Computed values

With PBEsol ΔSCF on r²SCAN+rVV10 geometries, we obtain for a surface Zr atom (bonded to 6 O and H; 1.1 Å below the adsorbate-free surface's top heavy atom) beside intact adsorbed SiH3(NiPr2) on bare monoclinic-phase ZrO2 (-111) substrate (areal coverage of 0.75 per square nanometer) (remark: its lab check passed, but had no case like this; its calibration, in a metal, may not carry over; less sure for a transition metal in a compound) a core-level Zr 3d5/2 binding energy (from the vacuum level of the adsorbate-free surface, calibrated to one measured line) of 186.41 eV.